DFT results

r2SCAN run on MnP-type AsMo (101) surface (space group No. 62), terminated by As over As and Mo finished: electron work function = 4.68 eV
r2SCAN+U run on BaFeKO3 (010) surface (space group No. 64), terminated by K over O, from the bulk band edges finished: electron affinity = -0.03 eV
r2SCAN run on HoIn3 (space group Pm-3m), (110) surface, ending in half a plane of In over HoIn finished: E_surf = 0.87 J/m^2
HSE06 run on inverse spinel Mg2SnO4 (space group Imma), Nd on Mg's site, site 4e at 0 0.25 0.64 (remark: 4f levels left out) finished: trap level Et − Ev (+1/0) = 4.41 eV, trap depth Ec − Et (+1/0) = 0.07 eV
HSE06 run on AgCdCuSe4Sn (space group No. 82), fluorine on the selenium site (FSe) finished: trap level Et − Ev (+1/0) = 0.61 eV, trap depth Ec − Et (+1/0) = 0.00 eV
r2SCAN+rVV10 run on alpha-OPb (001) surface (space group No. 129), terminated by Pb over 2 O finished: Δz of surface Pb (positive away from the slab center) = 0.03 Å
HSE06 run on ordered GaAs0.875P0.125 (space group No. 216), arsenic-site vacancy (VAs), Wyckoff site 4a, x = 0, y = 0, z = 0 (remark: further charges may be stable) finished: trap level Et − Ev (+3/+1) = 0.07 eV, trap depth Ec − Et (+3/+1) = 1.42 eV, trap level Et − Ev (+1/0) = 1.49 eV, trap depth Ec − Et (+1/0) = 0.00 eV
r2SCAN with HSE06 band edges run on BaHfO8P2 (space group No. 12), aluminum on the hafnium site (AlHf) (remark: further charges may be stable) finished: unpaired electron count at charge 0 = 1, unpaired electron count at charge -1 = 0.00
r2SCAN+rVV10 run on ordered Hg0.25Zn0.75Te (space group No. 31), self-localized electron (remark: no self-trapped carrier was found) finished: trapping energy = 0.00 eV
r2SCAN run on MnSn2 (space group I4/mcm), (100) surface, ending in Mn over Sn finished: electron work function = 3.89 eV
HSE06 run on low quartz (O2Si), arsenic–boron complex (AsSi–BSi) (remark: the host may rearrange around As_Si–B_Si(-2)) finished: binding energy of the complex (> 0 is attractive) for Fermi level at the conduction band minimum = -0.50 eV
r2SCAN run on O6Ru2Sr (0001) surface (space group No. 193), terminated by half a layer of Sr over 3 O, from the bulk band edges finished: electron affinity = 2.62 eV
HSE06 run on HfO2 (space group No. 29), gold diffusing interstitially, polar orthorhombic, -1 charge state (remark: In r2SCAN a form with the displaced host atom further from the guest, or the host further rearranged, lies up to 0.1 eV below the lowest compact form) finished: energy barrier for migration along [0 0 1] = 1.30 eV
HSE06 run on GaInO4Zn (space group No. 10), aluminum–lithium complex (AlZn–LiZn), chemically ordered alloy finished: binding energy of the complex (> 0 is attractive) for Fermi level at the valence band maximum = -0.10 eV, binding energy of the complex (> 0 is attractive) for Fermi level in the middle of the gap = 0.47 eV, binding energy of the complex (> 0 is attractive) for Fermi level at the conduction band minimum = 0.47 eV, binding energy of the complex (> 0 is attractive) for neutral pair from neutral constituents = 2.86 eV
HSE06 run on BaF6Mg2 (100) surface (space group No. 123), terminated by half a layer of BaF2 over Mg2F4, from the bulk band edges finished: ionization energy = 8.94 eV
r2SCAN+rVV10 run on GaTe0.25Se0.75 (space group No. 194), randomly substituted solid solution finished: mixing energy per atom (ΔE_mix) = 11.5 meV per atom, Ω (regular solution model) = 0.122 eV per shared site, crystal density = 5.10 g cm⁻³, excess volume relative to Vegard's law = 0.8 %